{"compound": "ordered Ga₀.₂₅Al₀.₇₅P", "space_group": "P4̄3m, #215", "system": "aluminum-site lithium (Li_Al), alloy with an ordered atomic arrangement", "method": "r2SCAN", "QTAIM charge of the Li atom with the defect in the +4 charge state [e]": 0.87, "QTAIM charge of the Li atom with the defect in the -2 charge state [e]": 0.85}
{"compound": "Al7 B1 N8", "space_group": "Cm, #8", "system": "boron-site lithium (Li_B), alloy with an ordered atomic arrangement", "method": "r2SCAN", "QTAIM charge of the Li atom with the defect in the +4 charge state [e]": 0.88, "QTAIM charge of the Li atom with the defect in the -2 charge state [e]": 0.88}
{"compound": "rhombohedral lanthanum aluminate", "space_group": "R3̄c, #167", "system": "lanthanum-site lithium (Li_La)", "method": "r2SCAN", "QTAIM charge of the Li atom with the defect in the 0 charge state [e]": 0.92, "QTAIM charge of the Li atom with the defect in the -2 charge state [e]": 0.93}